First-principles data

## Ge4Sn4SeSTe6 (space group I4mm)
PBEsol results
remark: doubtful: the cell and its end members may not have kept one structure
energy of mixing from Ge2Sn2STe3 and Ge2Sn2SeTe3 in the P4mm structure: 0.597 meV/atom